Relaxed structures from a DFT study of interstitial H in amorphous In-Mg-Zn oxide (In:Mg:Zn = 3:1:2)

They can include metastable forms and reference structures, such as a clean host or a free molecule. Learned potentials proposed many of the starting structures, and made any amorphous part.

A periodic cell (HIn36Mg12O90Zn24, charge +1), relaxed in r2SCAN:
163
Lattice="12.6694 0 0 0 12.6694 0 0 0 12.6694" pbc="T T T"
O 5.446 1.472 0.038
Zn 10.255 2.854 0.053
O 10.493 4.734 0.082
Zn 2.473 5.389 0.318
O 8.735 6.607 0.268
O 4.121 11.612 0.373
O 8.621 1.903 0.633
Mg 0.681 2.569 0.567
H 9.34 5.877 0.582
O 2.439 1.689 0.75
Zn 11.863 12.339 0.743
In 6.786 5.769 0.843
In 12.234 5.796 0.775
In 4.648 8.002 0.752
O 11.652 1.687 0.927
O 11.215 7.603 0.86
Mg 5.909 12.362 0.88
In 4.202 2.855 0.953
Zn 12.398 9.154 1.145
O 1.001 4.344 1.214
O 8.948 9.527 1.633
Mg 2.877 10.313 1.553
O 3.284 6.52 1.676
O 5.285 4.426 1.781
O 6.418 7.661 1.79
Mg 9.428 7.662 1.793
O 11.708 10.848 1.937
Zn 9.792 11.141 2.205
O 1.771 11.779 2.235
Zn 8.246 1.173 2.384
O 1.225 9.137 2.411
O 7.875 5.301 2.564
O 6.715 12.65 2.725
In 2.323 0.935 2.794
O 4.112 9.265 2.785
O 10.007 0.396 2.858
O 0.404 6.367 2.876
In 11.311 2.028 2.964
O 4.122 2.071 2.979
Zn 4.022 5.295 3.134
Mg 0.694 4.36 3.166
O 0.721 2.265 3.262
Zn 6.57 4.029 3.269
Mg 9.272 4.315 3.346
In 2.356 7.601 3.265
O 11.236 4.085 3.354
O 7.985 2.696 3.595
In 0.482 10.736 3.642
O 9.896 7.35 3.677
In 5.9 8.042 3.692
Zn 5.496 1.038 3.842
O 9.114 10.936 4.074
O 2.359 4.614 4.271
O 4.228 6.934 4.316
In 12.012 7.39 4.318
Zn 9.656 9.174 4.251
Zn 4.183 10.362 4.435
O 5.129 4.288 4.566
In 7.183 11.493 4.554
O 11.66 9.412 4.836
O 12.466 12.341 4.788
O 2.57 1.076 4.925
O 2.292 10.568 4.918
O 5.088 12.032 4.868
In 10.367 12.494 4.94
In 3.524 2.974 4.994
O 6.166 9.646 4.999
O 11.053 1.928 5.208
O 6.979 7.006 5.224
O 1.375 7.527 5.231
O 9.136 4.419 5.335
In 0.539 1.614 5.401
O 8.386 0.402 5.562
In 9.027 6.581 5.566
O 5.924 1.769 5.651
In 7.979 2.607 5.739
In 11.14 4.024 5.783
In 5.315 5.888 5.931
O 11.257 6.183 5.869
In 1.58 5.577 6.147
O 8.956 8.811 6.061
Zn 2.366 12.09 6.092
O 0.561 3.628 6.177
Zn 1.865 9.145 6.232
Zn 10.663 9.551 6.713
O 6.788 4.269 6.824
In 6.982 8.818 6.843
In 5.492 0.011 6.868
O 10.563 11.586 6.945
O 3.469 5.767 7.026
O 3.526 2.866 7.137
O 1.235 0.735 7.23
Zn 5.425 2.974 7.188
O 3.584 9.099 7.165
O 7.014 11.304 7.258
O 1.137 10.406 7.615
O 3.62 12.238 7.618
In 8.766 12.532 7.641
O 9.015 6.594 7.679
O 5.841 7.094 7.717
O 8.657 1.976 7.772
O 0.56 6.165 7.935
In 12.408 12.127 7.898
O 11.182 4.101 7.962
In 11.117 6.289 8.127
Mg 2.87 1.321 8.259
Zn 0.232 3.159 8.256
O 11.06 8.495 8.263
In 7.307 5.622 8.409
In 3.742 7.476 8.447
O 5.714 1.407 8.459
Mg 3.606 4.408 8.468
In 3.239 10.477 8.732
O 11.821 1.393 8.768
Mg 0.147 9.149 8.827
O 7.425 9.109 8.918
Zn 10.144 2.802 8.964
In 7.239 2.79 9.188
O 1.812 3.831 9.152
O 5.574 4.173 9.258
Zn 9.16 8.093 9.304
Zn 6.973 10.931 9.347
O 8.69 4.23 9.411
O 1.649 8.113 9.593
O 12.033 10.922 9.571
O 8.724 11.892 9.644
In 1.392 5.939 9.822
O 3.524 5.893 9.81
O 4.41 8.929 9.851
O 5.309 11.482 10.084
O 7.733 6.74 10.158
O 3.226 1.341 10.317
O 10.64 6.612 10.267
Zn 10.288 10.834 10.374
In 5.264 0.802 10.506
In 6.176 8.03 10.459
O 2.523 11.069 10.601
O 7.184 1.553 10.781
In 11.93 1.115 10.854
O 10.058 2.139 10.859
Mg 2.279 3.001 10.855
Mg 5 5.016 10.996
In 9.081 5.368 11.122
O 9.458 9.228 11.084
Zn 0.624 10.811 11.063
O 0.485 2.672 11.345
Mg 4.329 10.284 11.447
In 8.797 0.465 11.563
Zn 11.012 8.043 11.568
Zn 1.763 8.266 11.551
O 10.647 12.194 11.81
O 7.087 4.435 11.897
O 1.094 6.327 11.884
O 12.662 9.18 11.854
In 2.656 0.069 12.045
O 3.531 4.049 11.998
O 5.402 6.639 11.998
O 0.6 12.498 12.02
O 6.055 9.34 12.109
Zn 7.048 2.656 12.478
In 8.007 9.835 12.535
O 3.097 9.091 12.632
O 7.577 11.836 12.651

A periodic cell (HIn36Mg12O90Zn24, charge +1), relaxed in HSE06:
163
Lattice="12.6694 0 0 0 12.6694 0 0 0 12.6694" pbc="T T T"
O 5.454 1.483 0.033
Zn 10.262 2.86 0.049
O 10.488 4.746 0.05
Zn 2.462 5.387 0.316
O 8.728 6.601 0.287
O 4.126 11.627 0.36
O 8.626 1.908 0.628
Mg 0.691 2.575 0.564
H 9.334 5.87 0.58
In 12.224 5.79 0.741
Zn 11.867 12.357 0.729
O 2.444 1.688 0.754
O 11.229 7.598 0.848
In 4.642 7.995 0.759
O 11.664 1.703 0.939
In 6.779 5.768 0.865
Mg 5.919 12.374 0.869
In 4.206 2.844 0.952
Zn 12.413 9.156 1.142
O 0.976 4.354 1.212
O 8.958 9.521 1.627
Mg 2.901 10.315 1.551
O 3.263 6.528 1.68
O 5.265 4.419 1.788
O 6.378 7.633 1.817
Mg 9.455 7.665 1.786
O 11.727 10.86 1.925
Zn 9.815 11.129 2.22
O 1.814 11.777 2.261
Zn 8.25 1.174 2.386
O 1.24 9.138 2.416
O 7.868 5.267 2.563
O 6.711 12.649 2.731
In 2.316 0.946 2.794
O 4.135 9.284 2.789
O 10.015 0.407 2.864
O 0.381 6.373 2.877
In 11.328 2.019 2.974
O 4.113 2.065 2.984
Zn 4.018 5.301 3.135
Mg 0.671 4.37 3.162
O 0.726 2.271 3.271
Zn 6.552 4.022 3.28
In 2.32 7.576 3.264
O 11.217 4.063 3.358
Mg 9.256 4.288 3.359
O 7.963 2.684 3.613
In 0.497 10.74 3.63
O 9.89 7.342 3.675
In 5.878 8.057 3.706
Zn 5.485 1.03 3.857
O 9.121 10.937 4.079
O 2.335 4.626 4.272
O 4.217 6.937 4.311
In 11.995 7.374 4.327
Zn 9.654 9.166 4.26
Zn 4.172 10.386 4.416
O 5.105 4.274 4.587
In 7.194 11.501 4.555
O 12.462 12.35 4.742
O 11.667 9.396 4.822
O 2.561 1.089 4.924
O 2.284 10.568 4.928
O 5.106 12.019 4.889
In 10.376 12.495 4.935
In 3.478 2.992 4.985
O 6.212 9.643 5.008
O 11.072 1.924 5.217
O 6.974 6.991 5.209
O 1.361 7.508 5.231
O 9.135 4.399 5.342
In 0.536 1.608 5.408
O 8.41 0.395 5.563
In 9.019 6.56 5.556
O 5.952 1.738 5.667
In 7.978 2.593 5.745
In 11.137 4.014 5.788
In 5.307 5.886 5.919
O 11.242 6.167 5.865
O 8.969 8.787 6.063
Zn 2.371 12.095 6.094
O 0.555 3.629 6.178
In 1.575 5.577 6.162
Zn 1.853 9.139 6.228
Zn 10.677 9.55 6.705
O 6.782 4.256 6.833
In 7.008 8.789 6.833
In 5.495 0.002 6.887
O 10.581 11.599 6.943
O 3.467 5.764 7.023
O 3.512 2.869 7.124
O 1.236 0.717 7.224
Zn 5.409 2.961 7.151
O 3.554 9.081 7.182
O 7.032 11.338 7.272
O 1.124 10.401 7.623
O 3.628 12.214 7.627
In 8.782 12.538 7.637
O 9.003 6.573 7.665
O 5.846 7.085 7.683
O 8.642 1.972 7.775
O 0.543 6.143 7.945
In 12.412 12.129 7.917
O 11.172 4.103 7.962
In 11.103 6.291 8.12
O 11.073 8.483 8.247
Mg 2.889 1.307 8.253
Zn 0.233 3.183 8.26
In 7.297 5.615 8.402
In 3.783 7.472 8.44
O 5.681 1.418 8.462
Mg 3.615 4.409 8.47
In 3.193 10.451 8.728
O 11.849 1.39 8.781
Mg 0.141 9.143 8.831
O 7.424 9.098 8.899
Zn 10.126 2.816 8.969
In 7.215 2.792 9.169
O 1.82 3.848 9.164
O 5.575 4.184 9.264
Zn 9.15 8.078 9.314
Zn 6.989 10.928 9.333
O 8.661 4.227 9.428
O 1.65 8.118 9.588
O 12.032 10.915 9.569
O 8.736 11.911 9.635
O 3.538 5.907 9.799
In 1.419 5.954 9.808
O 4.429 8.933 9.839
O 7.695 6.733 10.147
O 5.353 11.494 10.124
O 3.236 1.337 10.324
O 10.582 6.641 10.252
Zn 10.285 10.855 10.378
In 5.271 0.804 10.507
In 6.177 8.04 10.481
O 2.531 11.066 10.593
O 7.186 1.565 10.766
In 11.938 1.134 10.855
O 10.069 2.141 10.856
Mg 2.29 3.002 10.853
Mg 5.006 5.024 11.003
In 9.047 5.384 11.12
O 9.448 9.251 11.093
Zn 0.625 10.821 11.056
O 0.502 2.67 11.348
Mg 4.346 10.293 11.441
Zn 1.767 8.271 11.547
In 8.799 0.481 11.553
Zn 11.002 8.062 11.565
O 10.652 12.226 11.799
O 7.082 4.453 11.92
O 1.092 6.319 11.863
O 0.001 9.185 11.852
In 2.662 0.072 12.039
O 3.534 4.047 12.007
O 5.4 6.646 12.01
O 0.612 12.508 12.01
O 6.077 9.338 12.12
Zn 7.062 2.663 12.464
In 8.014 9.856 12.545
O 3.116 9.092 12.631
O 7.6 11.851 12.658

A periodic cell (HIn36Mg12O90Zn24, charge +1), relaxed in r2SCAN:
163
Lattice="12.6694 0 0 0 12.6694 0 0 0 12.6694" pbc="T T T"
O 5.532 1.491 0.026
Zn 10.304 2.887 0.045
In 8.124 9.472 0.047
O 10.507 4.786 0.112
Zn 2.507 5.389 0.274
O 8.07 11.632 0.41
Mg 0.724 2.564 0.545
O 4.09 11.625 0.485
O 8.648 1.943 0.635
Mg 6.019 12.253 0.674
O 2.468 1.68 0.757
In 12.286 5.793 0.78
In 6.737 5.88 0.767
O 11.151 7.523 0.831
In 4.562 8.038 0.828
Zn 11.95 12.362 0.766
In 4.229 2.839 0.914
O 11.686 1.727 0.95
O 1.039 4.33 1.215
Zn 12.185 9.184 1.227
Mg 2.771 10.364 1.54
O 5.343 4.438 1.712
O 3.243 6.496 1.705
Mg 9.323 7.208 1.691
O 6.31 7.666 1.875
O 9.032 9.222 1.871
O 11.53 10.911 1.94
Zn 9.546 11.251 1.976
O 1.644 11.8 2.276
Zn 8.236 1.232 2.377
O 8.048 5.448 2.391
O 1.11 9.142 2.408
O 6.699 0.026 2.647
In 2.326 0.934 2.801
O 3.994 9.276 2.808
O 9.968 0.512 2.918
O 0.43 6.329 2.851
O 4.112 2.08 2.962
In 11.321 2.064 2.989
Zn 6.6 3.944 3.074
Zn 3.996 5.25 3.116
Mg 0.755 4.333 3.187
In 2.287 7.605 3.235
O 0.728 2.253 3.31
O 11.267 4.108 3.437
Mg 9.325 4.409 3.39
O 8.013 2.788 3.595
O 9.959 7.165 3.621
H 7.441 6.177 3.693
In 5.764 8.143 3.741
In 0.362 10.744 3.657
Zn 5.471 1.013 3.782
Zn 9.604 9.132 3.848
O 9.117 10.983 3.973
O 2.429 4.522 4.325
O 4.204 6.899 4.313
In 12.007 7.332 4.284
O 5.202 4.21 4.436
Zn 4.045 10.464 4.353
In 7.186 11.483 4.389
O 7.146 6.594 4.575
O 11.584 9.367 4.715
O 5.106 11.986 4.806
O 2.582 0.993 4.945
O 2.214 10.494 4.925
O 12.399 12.302 4.908
O 6.256 9.651 5.015
In 10.278 12.534 4.951
In 3.642 2.866 5.07
O 1.36 7.439 5.191
O 11.064 1.935 5.265
In 0.562 1.601 5.427
O 9.089 4.457 5.404
In 9.127 6.666 5.545
O 8.236 0.394 5.628
O 5.783 1.77 5.629
In 7.872 2.64 5.758
In 11.129 4.015 5.823
In 5.371 5.765 5.761
O 8.919 8.816 5.836
O 11.27 6.181 5.896
O 0.568 3.634 6.232
In 1.692 5.548 6.18
Zn 1.859 9.013 6.216
Zn 2.262 11.954 6.183
Zn 10.626 9.592 6.496
In 5.439 12.524 6.825
In 7.142 9.095 6.939
O 6.666 4.196 6.986
O 3.652 5.611 7.004
O 10.415 11.611 6.958
O 6.133 7.231 7.08
O 1.21 0.65 7.243
O 3.508 2.681 7.222
O 3.501 8.836 7.216
Zn 5.409 2.734 7.438
O 1.083 10.371 7.516
O 6.966 11.176 7.466
O 9.097 6.778 7.66
O 3.619 12.027 7.683
In 8.62 12.633 7.736
O 8.72 2.107 7.784
In 12.284 12.151 7.838
O 0.623 6.351 7.894
O 11.192 4.189 8.008
In 11.176 6.349 8.114
O 11.04 8.6 8.128
In 7.465 5.744 8.205
Mg 2.817 1.11 8.294
Zn 0.244 3.202 8.282
O 6.1 1.114 8.37
In 4.34 7.334 8.387
Mg 3.57 4.284 8.483
O 11.836 1.449 8.75
Mg 0.078 9.223 8.775
In 3.001 10.143 8.771
Zn 10.206 2.864 9.007
O 7.535 9 9.133
O 1.755 3.969 9.168
In 7.359 2.932 9.262
Zn 9.404 8.372 9.289
O 5.273 3.456 9.526
O 8.687 4.498 9.478
O 6.142 6.282 9.616
Zn 6.985 10.9 9.593
O 12.078 10.984 9.567
O 3.552 5.908 9.706
O 1.566 8.371 9.715
O 8.749 11.927 9.708
In 1.506 6.152 9.756
O 4.617 9.021 9.779
O 10.485 6.791 10.209
O 3.215 1.335 10.285
In 5.318 1.061 10.412
Zn 10.354 10.944 10.431
O 2.602 11.084 10.592
In 6.251 8 10.706
O 5.692 11.718 10.731
In 11.971 1.145 10.841
O 7.318 1.625 10.805
Mg 2.306 3.055 10.808
O 10.092 2.204 10.857
Mg 5.052 5.067 10.864
O 9.567 9.347 11.132
Zn 0.682 10.824 11.068
O 0.529 2.684 11.331
In 9.132 5.482 11.323
Mg 4.385 10.345 11.472
In 8.822 0.444 11.647
Zn 11.038 8.099 11.602
Zn 1.666 8.322 11.682
O 10.732 12.307 11.809
O 7.189 4.517 11.892
O 1.118 6.366 11.862
In 2.734 0.089 12.018
O 3.56 4.065 11.982
O 12.609 9.279 11.966
O 0.668 12.517 12.025
O 5.238 6.641 12.104
O 6.085 9.387 12.258
Zn 7.093 2.73 12.471
O 8.298 7.128 12.473
O 3.081 9.146 12.641

A periodic cell (HIn36Mg12O90Zn24, charge +1), relaxed in HSE06:
163
Lattice="12.6694 0 0 0 12.6694 0 0 0 12.6694" pbc="T T T"
O 5.534 1.491 0.027
Zn 10.3 2.886 0.049
In 8.125 9.473 0.049
O 10.517 4.786 0.088
Zn 2.496 5.383 0.273
O 8.065 11.633 0.393
Mg 0.737 2.57 0.546
O 4.102 11.63 0.456
O 8.646 1.934 0.631
Mg 6.027 12.266 0.694
O 2.477 1.677 0.763
In 12.279 5.787 0.765
In 6.745 5.885 0.779
O 11.167 7.519 0.832
In 4.558 8.017 0.823
Zn 11.934 12.383 0.751
In 4.237 2.831 0.915
O 11.697 1.742 0.959
O 1.022 4.339 1.216
Zn 12.207 9.185 1.217
Mg 2.798 10.357 1.524
O 5.329 4.434 1.717
O 3.226 6.505 1.707
Mg 9.341 7.223 1.692
O 6.279 7.653 1.888
O 9.034 9.231 1.865
O 11.557 10.92 1.926
Zn 9.565 11.237 1.988
O 1.725 11.787 2.318
Zn 8.24 1.238 2.386
O 8.025 5.43 2.418
O 1.128 9.143 2.406
O 6.703 0.019 2.666
In 2.323 0.951 2.807
O 4.01 9.294 2.808
O 9.979 0.526 2.918
O 0.411 6.334 2.855
O 4.114 2.072 2.967
In 11.336 2.061 2.996
Zn 6.589 3.973 3.097
Zn 3.997 5.259 3.117
Mg 0.743 4.341 3.186
In 2.266 7.592 3.232
O 0.732 2.262 3.311
O 11.247 4.092 3.436
Mg 9.306 4.385 3.403
O 7.986 2.78 3.612
O 9.954 7.169 3.627
In 0.379 10.747 3.641
H 7.428 6.188 3.71
In 5.748 8.165 3.744
Zn 5.468 1.005 3.806
Zn 9.6 9.131 3.869
O 9.133 10.99 3.979
O 2.415 4.531 4.324
O 4.205 6.91 4.307
In 11.997 7.324 4.291
Zn 3.989 10.526 4.297
In 7.204 11.487 4.397
O 5.184 4.214 4.462
O 7.139 6.602 4.586
O 11.606 9.357 4.707
O 5.122 11.963 4.825
O 12.403 12.325 4.84
O 2.574 1.016 4.947
O 2.191 10.5 4.94
In 10.298 12.538 4.938
O 6.345 9.638 4.996
In 3.618 2.883 5.06
O 1.357 7.429 5.19
O 11.083 1.935 5.27
In 0.562 1.603 5.427
O 9.092 4.439 5.409
In 9.124 6.649 5.541
O 8.267 0.389 5.624
O 5.805 1.75 5.648
In 7.866 2.631 5.765
In 11.127 4.009 5.82
In 5.359 5.781 5.762
O 11.262 6.17 5.891
O 8.948 8.797 5.857
O 0.561 3.64 6.225
In 1.685 5.548 6.181
Zn 1.855 9.013 6.22
Zn 2.246 11.954 6.199
Zn 10.655 9.587 6.495
In 5.443 12.518 6.838
In 7.163 9.086 6.925
O 10.454 11.626 6.949
O 6.668 4.2 6.981
O 3.64 5.622 6.997
O 6.121 7.238 7.082
O 1.2 0.653 7.243
O 3.495 2.702 7.203
O 3.48 8.838 7.238
Zn 5.394 2.746 7.422
O 6.987 11.184 7.444
O 1.075 10.378 7.533
O 9.087 6.739 7.647
O 3.618 12.03 7.678
In 8.652 12.619 7.714
O 8.69 2.086 7.792
O 0.605 6.308 7.904
In 12.291 12.164 7.876
O 11.178 4.184 8.002
In 11.164 6.34 8.108
O 11.045 8.582 8.13
In 7.454 5.729 8.21
Mg 2.83 1.12 8.28
Zn 0.242 3.227 8.28
O 6.039 1.126 8.382
In 4.337 7.343 8.378
Mg 3.569 4.298 8.48
O 11.847 1.448 8.772
Mg 0.07 9.225 8.784
In 2.991 10.145 8.777
Zn 10.183 2.865 9.005
O 7.536 8.995 9.111
O 1.763 3.969 9.179
In 7.331 2.917 9.257
Zn 9.399 8.354 9.291
O 5.275 3.495 9.505
O 8.653 4.479 9.493
O 6.154 6.297 9.619
Zn 7.007 10.9 9.568
O 12.066 10.978 9.57
O 3.553 5.926 9.694
In 1.512 6.152 9.749
O 1.553 8.358 9.707
O 8.757 11.94 9.689
O 4.602 9.014 9.774
O 10.459 6.783 10.205
O 3.23 1.324 10.289
In 5.32 1.022 10.418
Zn 10.343 10.952 10.442
O 2.597 11.078 10.592
In 6.228 8.01 10.691
O 5.689 11.692 10.692
O 7.307 1.615 10.797
Mg 2.325 3.049 10.806
In 11.971 1.17 10.851
O 10.092 2.205 10.86
Mg 5.048 5.081 10.854
O 9.557 9.349 11.135
Zn 0.673 10.833 11.068
O 0.553 2.675 11.337
In 9.12 5.479 11.329
Mg 4.392 10.346 11.467
In 8.818 0.452 11.644
Zn 11.022 8.097 11.607
Zn 1.668 8.319 11.671
O 1.116 6.358 11.848
O 10.728 12.331 11.798
O 7.207 4.524 11.922
In 2.729 0.088 12.017
O 3.563 4.06 11.991
O 12.612 9.274 11.956
O 0.671 12.523 12.024
O 5.255 6.639 12.106
O 6.105 9.37 12.244
Zn 7.098 2.726 12.46
O 8.323 7.113 12.511
O 3.097 9.134 12.636

A periodic cell (HIn36Mg12O90Zn24, charge +1), relaxed in r2SCAN:
163
Lattice="12.6694 0 0 0 12.6694 0 0 0 12.6694" pbc="T T T"
O 5.547 1.525 0.03
O 10.521 4.838 0.047
Zn 10.329 2.928 0.051
Zn 2.525 5.403 0.292
O 8.168 11.635 0.413
O 4.077 11.637 0.521
O 8.665 1.965 0.615
Mg 0.749 2.572 0.581
Mg 6.01 12.266 0.619
Zn 12.029 12.33 0.743
O 2.504 1.698 0.763
In 12.3 5.825 0.756
In 6.724 5.854 0.751
O 11.106 7.554 0.793
In 4.569 8.062 0.911
O 11.698 1.716 0.95
In 4.291 2.877 0.996
O 1.031 4.353 1.218
Zn 12.182 9.196 1.192
Mg 2.744 10.37 1.546
O 3.231 6.503 1.737
Mg 9.387 6.995 1.667
O 5.378 4.506 1.838
O 6.346 7.651 1.942
O 8.593 8.889 1.871
O 11.407 10.895 1.881
Zn 9.533 11.575 1.905
H 7.659 8.516 1.993
O 8.26 5.382 2.112
O 1.53 11.816 2.201
Zn 8.128 1.417 2.387
O 1.071 9.155 2.395
O 6.694 0.063 2.606
In 2.322 0.904 2.78
O 0.389 6.359 2.831
O 3.953 9.224 2.787
O 9.863 0.623 2.947
O 4.083 2.068 2.989
In 11.342 2.053 2.987
Mg 0.719 4.355 3.179
Zn 3.951 5.238 3.171
In 2.275 7.628 3.244
O 0.741 2.255 3.302
O 11.264 4.099 3.425
Mg 9.319 4.365 3.36
Zn 6.687 4.487 3.353
O 7.871 2.906 3.616
O 9.942 7.198 3.607
In 0.347 10.723 3.655
Zn 5.493 1.054 3.79
Zn 9.593 9.131 3.846
O 9.094 10.963 3.789
In 5.841 7.92 3.874
O 2.359 4.535 4.341
In 11.979 7.327 4.301
In 7.166 11.452 4.304
O 4.13 6.883 4.377
Zn 4.132 10.359 4.36
O 5.101 4.176 4.551
O 7.016 6.285 4.637
O 11.551 9.374 4.701
O 5.12 11.964 4.775
O 12.355 12.3 4.832
O 2.554 0.952 4.93
O 2.254 10.472 4.883
In 10.242 12.518 4.928
O 6.219 9.608 4.978
In 3.551 2.851 5.067
O 1.329 7.448 5.195
O 11.062 1.914 5.258
In 0.546 1.578 5.422
O 9.099 4.404 5.396
In 8.992 6.604 5.461
O 8.215 0.312 5.601
O 5.802 1.727 5.654
In 7.849 2.629 5.75
In 11.123 3.996 5.821
O 8.86 8.814 5.788
In 5.298 5.733 5.869
O 11.218 6.161 5.87
O 0.559 3.609 6.247
In 1.661 5.554 6.193
Zn 1.908 9.004 6.207
Zn 2.283 11.919 6.163
Zn 10.584 9.563 6.479
In 5.45 12.499 6.802
O 10.407 11.594 6.935
In 7.12 9.086 6.963
O 6.669 4.136 7.093
O 3.587 5.622 7.082
O 6.088 7.255 7.141
O 1.205 0.61 7.218
O 3.458 2.67 7.224
O 3.524 8.823 7.248
Zn 5.352 2.687 7.41
O 1.105 10.359 7.486
O 6.941 11.147 7.512
O 9.059 6.786 7.59
O 3.628 12.016 7.67
In 8.605 12.605 7.726
O 8.72 2.068 7.757
In 12.281 12.131 7.83
O 0.582 6.36 7.897
O 11.18 4.178 8.003
In 11.127 6.342 8.064
O 11.032 8.599 8.101
In 7.442 5.784 8.222
Mg 2.801 1.082 8.296
Zn 0.236 3.201 8.283
O 6.077 1.091 8.372
Mg 3.551 4.265 8.521
In 4.332 7.343 8.49
Mg 0.103 9.185 8.721
O 11.846 1.433 8.753
In 3.03 10.146 8.777
Zn 10.186 2.853 8.992
In 7.317 2.95 9.185
O 1.732 3.963 9.198
O 7.556 8.996 9.177
Zn 9.417 8.39 9.283
O 8.675 4.495 9.445
O 12.113 10.945 9.54
O 5.22 3.416 9.558
O 6.101 6.274 9.639
Zn 6.956 10.896 9.624
O 1.592 8.363 9.702
O 8.753 11.924 9.709
O 3.524 5.89 9.769
In 1.478 6.133 9.754
O 4.677 9.043 9.826
O 10.486 6.797 10.167
O 3.205 1.329 10.284
In 5.321 1.106 10.421
Zn 10.397 10.996 10.396
O 2.645 11.086 10.592
In 12.002 1.178 10.847
O 7.339 1.665 10.768
Mg 2.331 3.06 10.846
In 6.315 7.949 10.803
O 5.751 11.767 10.847
O 10.12 2.24 10.857
Mg 5.05 5.051 10.901
Zn 0.725 10.809 11.033
O 9.675 9.378 11.115
In 9.103 5.485 11.267
O 0.55 2.702 11.37
Zn 11.119 8.078 11.533
Mg 4.413 10.338 11.5
In 8.857 0.504 11.599
Zn 1.724 8.317 11.666
O 7.125 4.527 11.833
O 10.755 12.338 11.79
O 1.12 6.379 11.866
In 2.756 0.104 12.025
O 3.587 4.061 12.043
O 12.654 9.269 11.953
O 0.693 12.508 11.986
O 5.193 6.652 12.163
O 8.148 7.183 12.215
O 6.12 9.416 12.32
Zn 7.112 2.754 12.444
In 8.198 9.544 12.57
O 3.102 9.153 12.651

A periodic cell (HIn36Mg12O90Zn24, charge +1), relaxed in HSE06:
163
Lattice="12.6694 0 0 0 12.6694 0 0 0 12.6694" pbc="T T T"
O 5.548 1.532 0.03
Zn 10.326 2.927 0.046
O 10.517 4.84 0.02
Zn 2.508 5.4 0.294
O 8.177 11.634 0.405
O 4.084 11.643 0.497
O 8.662 1.958 0.608
Mg 0.758 2.577 0.579
Mg 6.008 12.283 0.63
In 12.285 5.82 0.741
Zn 12.009 12.351 0.724
O 2.509 1.694 0.767
In 6.727 5.858 0.758
O 11.103 7.544 0.798
In 4.558 8.049 0.913
O 11.705 1.731 0.959
In 4.294 2.872 0.997
O 1.006 4.36 1.218
Zn 12.187 9.199 1.189
Mg 2.768 10.37 1.536
O 3.214 6.51 1.742
Mg 9.398 6.997 1.701
O 5.372 4.504 1.847
O 6.329 7.65 1.941
O 8.58 8.873 1.857
O 11.421 10.908 1.865
Zn 9.539 11.573 1.911
H 7.654 8.503 1.98
O 8.263 5.393 2.117
O 1.591 11.807 2.231
Zn 8.133 1.42 2.392
O 1.069 9.153 2.403
O 6.693 0.066 2.621
In 2.314 0.92 2.783
O 0.368 6.367 2.833
O 3.948 9.225 2.784
O 9.873 0.634 2.947
O 4.078 2.07 2.993
In 11.353 2.054 2.992
Mg 0.703 4.368 3.176
Zn 3.953 5.25 3.175
In 2.262 7.628 3.241
O 0.741 2.264 3.305
O 11.247 4.087 3.423
Mg 9.307 4.359 3.366
Zn 6.671 4.476 3.366
O 7.865 2.908 3.626
O 9.94 7.205 3.63
In 0.37 10.727 3.645
Zn 5.481 1.053 3.813
O 9.095 10.964 3.788
In 5.856 7.92 3.872
Zn 9.597 9.135 3.881
O 2.341 4.554 4.338
In 11.979 7.324 4.311
Zn 4.122 10.372 4.339
In 7.176 11.461 4.311
O 4.147 6.894 4.368
O 5.082 4.174 4.581
O 7.014 6.286 4.649
O 11.569 9.368 4.701
O 5.136 11.949 4.796
O 12.355 12.317 4.771
O 2.546 0.98 4.928
O 2.252 10.475 4.896
In 10.26 12.519 4.913
O 6.266 9.598 4.961
In 3.507 2.881 5.056
O 1.335 7.443 5.193
O 11.077 1.916 5.258
In 0.54 1.576 5.422
O 9.106 4.392 5.397
In 8.992 6.59 5.465
O 8.254 0.298 5.596
O 5.852 1.703 5.667
In 7.858 2.624 5.758
In 11.126 3.995 5.816
O 8.877 8.802 5.815
In 5.286 5.751 5.867
O 11.221 6.153 5.868
O 0.556 3.613 6.239
In 1.657 5.56 6.199
Zn 1.911 9.008 6.216
Zn 2.288 11.926 6.167
Zn 10.606 9.56 6.487
In 5.46 12.496 6.816
O 10.448 11.607 6.927
In 7.131 9.081 6.958
O 6.679 4.128 7.103
O 3.58 5.625 7.075
O 6.086 7.257 7.141
O 1.202 0.606 7.211
O 3.45 2.683 7.204
O 3.512 8.818 7.275
Zn 5.34 2.693 7.373
O 1.102 10.359 7.506
O 6.961 11.154 7.492
O 9.055 6.743 7.581
O 3.633 12.015 7.665
In 8.639 12.589 7.706
O 8.699 2.046 7.76
O 0.571 6.322 7.909
In 12.297 12.137 7.861
O 11.169 4.174 7.995
In 11.122 6.335 8.061
O 11.037 8.583 8.107
In 7.433 5.773 8.227
Mg 2.817 1.087 8.283
Zn 0.237 3.223 8.279
O 6.025 1.107 8.379
Mg 3.554 4.272 8.52
In 4.344 7.349 8.496
Mg 0.097 9.185 8.734
O 11.867 1.428 8.765
In 3.027 10.143 8.785
Zn 10.165 2.858 8.988
In 7.286 2.938 9.171
O 1.741 3.963 9.207
O 7.558 8.993 9.156
Zn 9.411 8.373 9.292
O 8.641 4.477 9.459
O 12.104 10.941 9.544
O 5.214 3.435 9.557
O 6.103 6.285 9.637
Zn 6.971 10.896 9.607
O 1.577 8.349 9.702
O 8.76 11.937 9.691
O 3.527 5.901 9.759
In 1.488 6.133 9.751
O 4.677 9.036 9.829
O 10.466 6.791 10.163
O 3.215 1.316 10.287
In 5.32 1.088 10.422
Zn 10.389 11.002 10.406
O 2.64 11.078 10.59
In 12.005 1.197 10.847
O 7.333 1.659 10.756
Mg 2.348 3.053 10.842
In 6.31 7.943 10.811
O 5.752 11.76 10.822
O 10.125 2.238 10.852
Mg 5.046 5.057 10.898
Zn 0.718 10.812 11.034
O 9.662 9.386 11.123
In 9.084 5.487 11.265
O 0.571 2.692 11.373
Zn 11.098 8.078 11.542
Mg 4.423 10.339 11.497
In 8.855 0.514 11.589
Zn 1.719 8.313 11.664
O 10.753 12.364 11.774
O 7.131 4.535 11.857
O 1.111 6.37 11.857
In 2.749 0.102 12.024
O 12.651 9.262 11.95
O 0.695 12.511 11.983
O 3.583 4.057 12.058
O 5.194 6.648 12.174
O 8.12 7.185 12.177
O 6.128 9.41 12.308
Zn 7.115 2.751 12.427
In 8.188 9.545 12.572
O 3.11 9.145 12.652
